Calculated properties

PBEsol predicts that B2Ga4As3Sb3 (space group P3m1) has a G<sub>Hill</sub> of 32.24 GPa, an aggregate Young's modulus Y (VRH) of 83.36 GPa, an elastic stiffness c11 of 98.32 GPa, an elastic stiffness c12 of 50.72 GPa, an elastic stiffness c13 of 39.58 GPa and an elastic stiffness c33 of 153.1 GPa.